With RPBE ΔSCF on r2SCAN+rVV10 geometries, we obtain for a surface Co atom (bonded to 9 Co, and to O of the adsorbate; 0.2 Å above the adsorbate-free surface's top heavy atom) beside intact adsorbed MeOH on bare Co(0001) slab (at a coverage of 1.19/nm²) (remark: its calibration, in a metal, may not carry over; about the mean of a spin-split line) a Co 2p3/2 binding energy (referenced to the Fermi level, calibrated to one measured line) of 778.15 eV.